At the r2SCAN level, interstitial carbon in CuAu-ordered Ga0.5Al0.5As (ordered phase of the alloy) (remark: the spin is unsure; a lower state may be missing) shows a local moment on the C atom (charge -1, in its PAW sphere) of 0.08 μB. At the r²SCAN+rVV10 level, interstitial carbon in wurtzite CdSe (P6_3mc, No. 186) (remark: the spin is unsure; a lower state may be missing) shows a local moment on the C atom (charge 0, in its PAW sphere) of 0.63 μB. According to r2SCAN, a carbon atom occupying a titanium lattice site in tetragonal BaTiO3 (P4mm, No. 99) (remark: the perfect host is probably unstable at 0 K; this charge state isn't settled) has a local moment on the C atom (charge +3, in its PAW sphere) of 0.00 μB.